Computed values

Q: What does DFT-r2SCAN give for silicon substituting for carbon (site 1 of 2) in Ta3Nb4C2N5 (P3m1) (16.7% Si substitution)?
A: The average DOS within approximately ±0.4 eV of the Fermi level is 0.396 states/eV per atom.

Q: What does DFT-HSE06 give for a neutral Cu-on-Sc antisite (14-fold site) in Sc4Rh3Cu (P4/mmm) (32-atom cell)?
A: The average DOS within approximately ±0.4 eV of the Fermi level is 0.359 states/eV per atom.

Task: estimate the DFT-r2SCAN result for NbPd14Zn (P4/mmm).
Answer: average DOS within approximately ±0.4 eV of the Fermi level 0.935 states/eV per atom

Q: What does DFT-r2SCAN give for a neutral Pd vacancy (next to 8 Pd and 4 Sr) in SrTiPd6 (P4/mmm) (32-atom cell)?
A: The average DOS within approximately ±0.4 eV of the Fermi level is 0.520 states/eV per atom.

Task: estimate the DFT-PBEsol result for indium substituting for tin in SnZnCrSe4 (Imma) (1 out of 4).
Answer: average DOS within approximately ±0.4 eV of the Fermi level 0.256 states/eV per atom, spin polarisation of the electronic states near the Fermi level 13.58 %, net μ_spin per cell 10.34 Bohr magnetons and largest on-site spin moment 2.691 Bohr magnetons

Task: estimate the DFT-PBEsol result for Ta substituting for Ti in TiSi2 (C2/c) (1 in 10).
Answer: average DOS within approximately ±0.4 eV of the Fermi level 0.306 states/eV per atom

Task: estimate the DFT-HSE06 result for neutral antisite yttrium on the aluminum sublattice in Y3MnAl3Ge2 (P-62m) (supercell size: 27 atoms) (remark: not the ground state).
Answer: average DOS within approximately ±0.4 eV of the Fermi level 0.357 states/eV per atom, spin polarisation of the electronic states near the Fermi level -2.82 %, net μ_spin per cell 8.825 Bohr magnetons and largest on-site spin moment 3.802 Bohr magnetons

Task: estimate the DFT-HSE06 result for a neutral native antimony interstitial in LaPt3Sb (I4mm) (supercell size: 25 atoms).
Answer: average DOS within approximately ±0.4 eV of the Fermi level 0.355 states/eV per atom

Task: estimate the rVV10 result for Ag2InNiF8 (P2/m).
Answer: average DOS within approximately ±0.4 eV of the Fermi level 0.510 states/eV per atom, spin polarisation of the electronic states near the Fermi level 14.54 % and largest on-site spin moment 1.216 Bohr magnetons

Task: estimate the DFT-PBEsol result for TaNbCo6 (P4/mmm).
Answer: average DOS within approximately ±0.4 eV of the Fermi level 1.087 states/eV per atom and enthalpy of mixing ΔH_mix from the Pm-3m end members TaCo3 and NbCo3 0.179 meV/atom

Task: estimate the DFT-PBEsol result for carbon substituting for cobalt (site 4 of 4) in FeCo11 (C2) (1 out of 33).
Answer: average DOS within approximately ±0.4 eV of the Fermi level 1.085 states/eV per atom, spin polarisation of the electronic states near the Fermi level -38.14 % and largest on-site spin moment 2.482 Bohr magnetons

Q: What does DFT-HSE06 give for TiNiGe (P4/nmm)?
A: The average DOS within approximately ±0.4 eV of the Fermi level is 0.318 states/eV per atom.

Task: estimate the DFT (LDA) result for antimony substituting for germanium in Si7C5Ge2 (Imm2) (1 out of 4).
Answer: average DOS within approximately ±0.4 eV of the Fermi level 0.112 states/eV per atom

Task: estimate the rMS-RPBEl result for rhenium substituting for tungsten (next to 3 Mo, 2 Nb and 3 W) in Nb2W5Mo5 (C2/m) (20% Re substitution).
Answer: average DOS within approximately ±0.4 eV of the Fermi level 0.498 states/eV per atom

Q: What does DFT-PBEsol give for LaPt4Zn2Al (R-3m)?
A: The average DOS within approximately ±0.4 eV of the Fermi level is 0.434 states/eV per atom.

Task: estimate the DFT-r2SCAN result for a neutral vacant lanthanum site (next to 8 La and 4 Mg) in MgLa2Y (P4mm) (supercell size: 32 atoms).
Answer: average DOS within approximately ±0.4 eV of the Fermi level 1.188 states/eV per atom

Q: What does HSEsol give for yttrium substituting for tantalum in hexagonal Ta2N (P-31m) (1 out of 18)?
A: The average DOS within approximately ±0.4 eV of the Fermi level is 0.222 states/eV per atom.

Q: What does DFT (LDA) give for TiMoSeTe3 (C2/m)?
A: The average DOS within approximately ±0.4 eV of the Fermi level is 0.698 states/eV per atom.

Q: What does DFT-PBEsol give for neutral antisite phosphorus on the bismuth sublattice in Ti2PBi (P6_3/mmc) (supercell size: 32 atoms)?
A: The average DOS within approximately ±0.4 eV of the Fermi level is 0.572 states/eV per atom.

Task: estimate the DFT-r2SCAN result for Sc15Mo3N16F2 (C2) (middle dopant–dopant configuration).
Answer: average DOS within approximately ±0.4 eV of the Fermi level 0.279 states/eV per atom and pairwise interaction energy ΔE_int (positive = repulsive) 0.915 eV

Task: estimate the DFT-HSE06 result for manganese substituting for niobium in A15 Nb3Rh (1 out of 24).
Answer: average DOS within approximately ±0.4 eV of the Fermi level 0.537 states/eV per atom, spin polarisation of the electronic states near the Fermi level 5.76 % and largest on-site spin moment 4.164 Bohr magnetons

Task: estimate the DFT-r2SCAN result for La2Pd5Pt3Al6 (Pm).
Answer: average DOS within approximately ±0.4 eV of the Fermi level 0.430 states/eV per atom and enthalpy of mixing ΔH_mix from the R-3m end members LaPt4Al3 and LaPd4Al3 35.77 meV/atom

Q: What does r2SCAN+D3(BJ)-ATM give for NbPdSi (Pnma)?
A: The average DOS within approximately ±0.4 eV of the Fermi level is 0.523 states/eV per atom.

Q: What does DFT-PBEsol give for a neutral vacant cobalt site (next to 8 Co and 4 Pd) in Co3Pd (P4/mmm) (supercell size: 32 atoms)?
A: The average DOS within approximately ±0.4 eV of the Fermi level is 1.099 states/eV per atom, the spin polarisation of the electronic states near the Fermi level is -64.45 %, the net μ_spin per cell is 41.83 Bohr magnetons and the largest on-site spin moment is 1.840 Bohr magnetons.